compound  space group  system  functional  remark  result
Si6GeCSn4  C2  (001)-plane biaxial strain: +1.2%  PET-MAD-S 1.6 (machine-learned potential)  -  energy relative to the unstrained cell 2.392 meV/atom; mean in-plane stress, positive in tension 1.384 GPa
CN  Pnnm  +1% [010] uniaxial strain  MACE-MPA-0+D3(BJ) (machine-learned potential)  -  energy relative to the unstrained cell 0.680 meV/atom; uniaxial stress, positive in tension 3.510 GPa
L12 Mn3Ge  Pm-3m  (001)-plane biaxial strain: -1%  LAK  doubtful  energy relative to the unstrained cell 0.431 meV/atom; mean in-plane stress, positive in tension -0.626 GPa
Ba4SrTe5  R-3m  +3.6% uniaxial strain along [0001], other dimensions held  GGA-PBEsol  -  energy relative to the unstrained cell 7.819 meV/atom; uniaxial stress, positive in tension 1.697 GPa